Computed values

r2SCAN+rVV10 run on Y3CSe2 in No. 164, (01-13) face finished: surface energy = 1.07 J/m²
r2SCAN+rVV10 run on K2Pd3S4 in No. 70 finished: energy of formation = -0.83 eV per atom
r2SCAN run on antifluorite diberyllium carbide finished: lattice thermal conductivity in its best direction at 300 K by the Boltzmann equation in r2SCAN = 108.93 W/(m K)
revTPSS run on rock-salt YAs in Fm-3m finished: energy of formation = -1.68 eV per atom [observed: formation enthalpy = -77.4 kcal/mol (NaCl structure)]
r2SCAN+rVV10 run on Cu3InTe4 in No. 115 finished: shear modulus = 14 GPa, Young's modulus = 40 GPa
PBEsol, with the gap widened to HSE06's run on Rb2TiTeO6 in No. 146 finished: electronic permittivity with the gap widened to HSE06's = 3.2, static permittivity with the gap widened to HSE06's = 9.7
Boltzmann equation in r2SCAN+rVV10, with Se's mass set to 127.6 run on In3AsSe6 in No. 2, temperature: 300, grain: 20, mass of: Se, mass: 127.6 finished: share of the lattice thermal conductivity that is tunnelling between modes at 300 K by the Boltzmann equation in r2SCAN, with one element's mass changed = 19.99 %, share of the heat-carrying phonons' scattering that is by four-phonon collisions at 300 K by the Boltzmann equation in r2SCAN, with one element's mass changed = 9.5 %, free path beyond which half of the heat is carried at 300 K by the Boltzmann equation in r2SCAN, with one element's mass changed = 10.7 nm, lattice thermal conductivity along a at 300 K by the Boltzmann equation in r2SCAN, with one element's mass changed = 1.17 W/(m K), lattice thermal conductivity along b at 300 K by the Boltzmann equation in r2SCAN, with one element's mass changed = 0.76 W/(m K), lattice thermal conductivity along c at 300 K by the Boltzmann equation in r2SCAN, with one element's mass changed = 0.55 W/(m K)
HSE06 run on ZnTiNb2O8 in No. 3 finished: theoretical band gap = 4.17 eV